First-principles data

compound	case	functional	effective coordination number of Er	mean Er bond length [Å]	effective coordination number of Hf	mean Hf bond length [Å]	effective coordination number of Zr	mean Zr bond length [Å]
polar Pca2₁ Hf₀.₅Zr₀.₅O₂ containing Er on 6.25% of cation sites together with compensating O-site vacancies on 1.56% of O sites	clamped to the polar phase's (001) plane at 0% biaxial strain, in its own lowest orientation, one quasi-random Hf15Zr15Er2O63 cell	r2SCAN+rVV10	6.4	2.248	6.7	2.131	6.6	2.142